Computed values

Within r2SCAN+rVV10, Rb4VTe4 (P4_2/nmc, no. 137) is found to have a CBM effective mass of 5.20 m_e.
Cs2B2S7 (C2/c, no. 15) was studied in r2SCAN+rVV10, where its CBM effective mass equals 1.20 m_e.
cadmium dolomite (Mg0.5Cd0.5CO3) was studied in r²SCAN, where its CBM effective mass equals 0.92 m_e.
CuZnTi(PO4)3 (R3c, no. 161) was studied in r²SCAN, where its CBM effective mass equals 12.00 m_e.
Y2MnF8 (C2/m) was studied in r2SCAN+U, where its CBM effective mass equals 1.20 m_e.
Within r²SCAN, tellurium dioxide (TeO2) (P-1, no. 2) is found to have a CBM effective mass of 0.99 m_e.
Within r2SCAN+rVV10, BaIn2Te4 (I4/m) is found to have a CBM effective mass of 0.35 m_e.
Within r2SCAN+rVV10, CsInCl2 (C2/m, no. 12) is found to have a CBM effective mass of 0.85 m_e.
RbBeAsO4 (Pna2_1, no. 33) was studied in r²SCAN, where its CBM effective mass equals 0.52 m_e.
Within r2SCAN+rVV10, Cs2CeScSe4 (P-3m1, no. 164) is found to have a CBM effective mass of 0.77 m_e.
RbInSe2 (C2/c) was studied in r2SCAN+rVV10, where its CBM effective mass equals 0.25 m_e.
Within r2SCAN+rVV10, Sr2B2S5 (P1, no. 1) is found to have a CBM effective mass of 2.60 m_e.
DySI (Pmmn, no. 59) was studied in r2SCAN+rVV10, where its CBM effective mass equals 0.94 m_e.
CrPa(PO4)2 (C2/m, no. 12) was studied in r2SCAN+U, where its CBM effective mass equals 45.00 m_e.
PaIBr (C2/m, no. 12) was studied in r2SCAN+rVV10, where its CBM effective mass equals 6.50 m_e.
Within r²SCAN, Cs2NaBrF6 (I4/mmm, no. 139) is found to have a CBM effective mass of 3.60 m_e.
Li2Cr3WO8 (Cc) was studied in r2SCAN+U, where its CBM effective mass equals 11.00 m_e.
C11H11ClNO5Re (Pc) was studied in r2SCAN+rVV10, where its CBM effective mass equals 3.10 m_e.
Within r2SCAN+rVV10, CaTbInBr6 (P-31c) is found to have a CBM effective mass of 1.20 m_e.
Ba2(Se2O5)(SeO3) (P-1, no. 2) was studied in r²SCAN, where its CBM effective mass equals 3.70 m_e.
Within r²SCAN, K2Sr(SeO4)2 (R-3m, no. 166) is found to have a CBM effective mass of 0.56 m_e.
iron(II) iodide (FeI2) (C2/m, no. 12) was studied in r2SCAN+U+rVV10, where its CBM effective mass equals 2.20 m_e.
Within r²SCAN, copper(II) hexafluorozirconate (CuZrF6) (P-1, no. 2) is found to have a CBM effective mass of 28.00 m_e.
CrNbF6 (P-1, no. 2) was studied in r2SCAN+U, where its CBM effective mass equals 8.20 m_e.
Ni6PdO8 (Fm-3m, no. 225) was studied in r2SCAN+U, where its CBM effective mass equals 0.97 m_e.
Within r2SCAN+U, Tl2ZnMnF6 (Fm-3m, no. 225) is found to have a CBM effective mass of 0.51 m_e.
Within r2SCAN+U, α-calcium chromite is found to have a CBM effective mass of 3.40 m_e.
KPdPaTe3 (Cmcm, no. 63) was studied in r2SCAN+rVV10, where its CBM effective mass equals 17.00 m_e.
Within r²SCAN, lanthanum zinc titanate (La2ZnTiO6) (R-3, no. 148) is found to have a CBM effective mass of 5.90 m_e.
C7H6Cl2N2S (P-1) was studied in r2SCAN+rVV10, where its CBM effective mass equals 4.30 m_e.
Cs5CuBi2 (R-3m, no. 166) was studied in r2SCAN+rVV10, where its CBM effective mass equals 0.21 m_e.
Within r2SCAN+rVV10, ScHBr2 (R3m, no. 160) is found to have a CBM effective mass of 1.70 m_e.